First-principles data

crystal  symmetry  case  functional  calculated energy band gap [eV]  experimental value
layered CoLiO2  -  -  PBE  1.1  -
NiPt  C2/m, no. 12  (100) slab, film 13.1 angstroms in thickness  PBE  0.0  bulk Pt0.5Ni0.5 (alloy, disordered fcc, Fm-3m): band gap 0 eV (a metal, no gap)
HgK2O2  I4/mmm, no. 139  (100) slab, film 7.8 angstroms in thickness  PBE+D3(BJ)  1.3  -
O3PbS3Sb2  Cm, no. 8  -  PBEsol  1.7  -